Simulation summary

[HSE06] luzonite Ga3AlAs4 in P-43m, Pb on Al's site, an ordered alloy (remark: this method missed its lab check on levels): full width at half maximum of the emission band at 300 K for hole capture at charge 0 = 0.24 eV